Compound  Space group  Theory  Result
AgScF6  P21/c  r2SCAN  theoretical min. direct gap 1.16 eV
RbKTeSe2  Cmc21  r2SCAN  theoretical min. direct gap 1.00 eV
SnB2O3F2  P31m  HSE06  theoretical min. direct gap 6.01 eV
GaSnO(BO3)  Pnma  HSE06  theoretical min. direct gap 4.06 eV; theoretical band gap including spin-orbit coupling 3.95 eV
FeTiS  F-43m  r2SCAN  theoretical min. direct gap 1.88 eV
BaSb2Se4  P21/c  HSE06  theoretical min. direct gap 1.85 eV
HfS2  R-3m  HSE06  theoretical min. direct gap 2.96 eV
K2Be2TeS4  Cccm  HSE06  theoretical min. direct gap 2.50 eV
BaPb2S3  Cmcm  r2SCAN+rVV10  theoretical min. direct gap 1.52 eV
PtSiS  Pca21  HSE06  theoretical min. direct gap 2.41 eV; density 8.79 g/cc
TlPbTeI  Ama2  r2SCAN+rVV10  theoretical min. direct gap 1.52 eV
cubic perovskite CsCaBr3  Pm-3m  HSE06  theoretical min. direct gap 5.97 eV
LiGaSi2N4  I-4  HSE06  theoretical min. direct gap 4.86 eV
CaSnSiS4  Pnma  HSE06  theoretical min. direct gap 3.31 eV
Na4ZnPCl3  P-3m1  HSE06  theoretical min. direct gap 2.40 eV
NaInTe  Cmcm  HSE06  theoretical min. direct gap 0.46 eV; theoretical band gap including spin-orbit coupling 0.32 eV